Mn2Pt3Ga (C2/m) | r²SCAN | magnitude of ms(Mn) with SOC 3.99 μB | magnitude of ms(Pt) with SOC 0.13 μB | spin contribution to the total magnetic moment with SOC 4.32 μB per formula unit